{"formula": "Ba6SiGeO10", "sg": "I-42m", "case": "+1% biaxial strain in the (110) plane", "xc": "DFT-PBE", "calculated energy band gap [eV]": 3.30}
{"formula": "alpha-F3Ga", "xc": "DFT-PBEsol", "calculated energy band gap [eV]": 4.97, "expt.": "band gap = 9.8 eV"}